Crystal  Functional  Remark  Thermodynamic threshold (T = 0 K) [eV]
gas-phase dissociative electron attachment e⁻ + InCpMe → InCp⁻ (rearranged) + CH3  r2SCAN-D4//ωB97X-D3(BJ)  not checked against measurements  0.29